According to PET-OMat-S (machine-learned potential), NbRh2Co (P4/mmm) has a bulk modulus B of 231 GPa.
According to r2SCAN, Y6As2SbBi3 (C2/m) (at 4 GPa) has a largest Sb–ligand distance in the first coordination shell of 3.036 Å and a (V − V0)/V0 of -5.356 %.